compound & system & method & remark & result \\
\hline
bare W(110) & tris(dimethylamino)silane adsorbed on a full inhibitor layer of butanethiol (bound by BuSH → C4H9S* + ½ H2; 6.1 per nm²), 1.48 nm² cell, gas at 10 Pa & transition-state theory on optB88-vdW//r²SCAN+rVV10 & not checked against measurements; with estimated vibrations & log10 of the equilibrium fractional coverage by the intact molecule, ignoring reactions (250 °C) -9.0 \\
bare (100) face of germanium (asymmetric dimers, p(2×2) periodicity) versus noncrystalline SiO₂ carrying 4.1 OH groups per square nanometre & initial uptake of Si3H8 with no inhibitor, under 10 Pa of precursor & transition-state theory on HSE06-D3(BJ)//r²SCAN+rVV10 (no better than guessing on published processes) & r2SCAN+rVV10 missed its lab check on sticking probabilities; first steps on ideal surfaces, not a film's selectivity; one patch of a glass that a learned potential made; the limits are for a further step that takes 1 s or no time; the slab has a lower form; this approach missed its lab check on selectivity & lower limit of log10 of the uptake rate on bare Ge over that on SiO2 (600 °C) 5.8; upper limit of log10 of the uptake rate on bare Ge over that on SiO2 (600 °C) 7.6 \\